aqueous [MoO3(H2SiO4)]²⁻, tetrahedral, singlet, ligand bound by 1 O, protonated at O ×2; ligand, in any protonation state: silicate
functional: ωB97M-V/SMD//B3LYP-D4 with no outer waters
Wiberg bond order from Mo to the ligand's O: 0.74
Wiberg bond order from Mo to oxo: 1.47